Computed values

Task: estimate the DFT-PBEsol result for the Si_{Ti} (q = 0) defect in titanium orthosilicate (No. 216) (24-atom supercell, elemental reference states) (remark: doubtful).
Answer: formation enthalpy 1.07 eV

Q: What does r2SCAN+rVV10 give for the V_{N} (q = 0) defect (next to 4 Al) in ScAl2N3 (No. 186) (48-atom supercell, elemental reference states) (remark: doubtful: it includes the strain energy of another functional's geometry)?
A: The formation enthalpy is 6.11 eV.

Task: estimate the DFT-PBE result for a neutral F interstitial in cotunnite-type CaH2 (Pnma) (24-atom cell, Ca-rich).
Answer: formation enthalpy -3.11 eV

Task: estimate the MACE-MPA-0 (machine-learned potential) result for the Ti_{i} (q = 0) defect in lead zirconate titanate 50/50 (No. 6) (30-atom supercell, elemental reference states) (remark: doubtful: it relaxed to a cell whose proportions differ from the given one's by over 8%).
Answer: formation enthalpy 0.64 eV

Task: estimate the PBE+D3(BJ) result for the V_{Se} (q = 0) defect (3-fold site) in rhombohedral diantimony triselenide (No. 166) (supercell size: 35 atoms, chemical potential limit: Sb-rich).
Answer: formation enthalpy 1.18 eV

Task: estimate the DFT-PBE result for the V_{O} (q = 0) defect (next to 2 Hf) in Hf3ZrO8 (No. 121) (24-atom supercell, elemental reference states) (remark: doubtful: it includes the strain energy of another functional's geometry).
Answer: formation enthalpy 5.95 eV

Task: estimate the DFT-PBE result for the V_{S} (q = 0) defect in a sheet of tungsten(IV) sulfide (supercell size: 36 atoms, chemical potential limit: S-rich) (remark: doubtful: it includes the strain energy of another functional's geometry).
Answer: formation enthalpy 2.68 eV

Q: What does DFT-PBEsol give for the V_{Pd} (q = 0) defect in Co2Pd (No. 71) (supercell size: 27 atoms, chemical potential limit: Co-rich)?
A: The formation enthalpy is 2.24 eV.

Q: What does PBE+D3 give for the In_{Se} (q = 0) defect (site 2 of 2) in γ-indium(II) selenide (No. 160) (supercell size: 28 atoms, chemical potential limit: In-rich) (remark: doubtful: it includes the strain energy of another functional's geometry)?
A: The formation enthalpy is 1.59 eV.

Q: What does DFT-PBE give for the V_{Zr} (q = 0) defect in tetragonal zirconium oxide sulfide (48-atom supercell, elemental reference states)?
A: The formation enthalpy is 9.73 eV.

Task: estimate the PET-OMAD-S (machine-learned potential) result for the V_{S} (q = 0) defect (next to 3 Zr) in ZrMoS4 (No. 187) (24-atom supercell, elemental reference states) (remark: doubtful: it includes the strain energy of another functional's geometry).
Answer: formation enthalpy 2.45 eV

Q: What does DFT (LDA) give for the C_{i} (q = 0) defect in TaWMoN3 (No. 146) (24-atom supercell, elemental reference states) (remark: doubtful: it includes the strain energy of another functional's geometry)?
A: The formation enthalpy is 3.49 eV.

Q: What does DFT-PBEsol give for the V_{Sc} (q = 0) defect in Cu2GaScO4 (No. 164) (32-atom supercell, elemental reference states)?
A: The formation enthalpy is 10.88 eV.

Q: What does MACE-MPA-0 (machine-learned potential) give for the Li_{i} (q = 0) defect in MgZn3O4 (No. 156) (32-atom supercell, elemental reference states)?
A: The formation enthalpy is 0.08 eV.

Q: What does DFT-PBEsol give for the V_{S} (q = 0) defect in defect chalcopyrite zinc gallium sulfide (35-atom supercell, elemental reference states)?
A: The formation enthalpy is 2.66 eV.

Task: estimate the MACE-MPA-0 (machine-learned potential) result for the V_{Si} (q = 0) defect in WGeSi (No. 107) (27-atom supercell, elemental reference states).
Answer: formation enthalpy 1.27 eV